With PBEsol, we obtain for KRb3Na2Ir2Br12 (space group No. 8) a formation enthalpy of -1.27 eV per atom.

Calculations on BiSb3S3Te3 (space group No. 6) with r2SCAN+D3(BJ) yield a formation enthalpy of -0.23 eV per atom.